Calculated properties

We ran r²SCAN on hexagonal Ti4GeB4N (space group P-6m2, no. 187) and found that its electron-phonon resistivity at 300 K is 63.1 uOhm cm. We ran r2SCAN+rVV10 on monoclinic B4O3N2 (space group C2/c, no. 15) and found that its atomic volume is 9.1 Å³/atom. When triclinic Bi4As4O11S (space group P-1, no. 2) is calculated with r2SCAN+D4, the bulk modulus B is 30 GPa. We ran r²SCAN on the (100) surface of cubic Fe2VAl (space group Fm-3m, no. 225) (nonmagnetic calculation) (remark: may be polar) and found that its surface energy γ is 3.85 J/m2.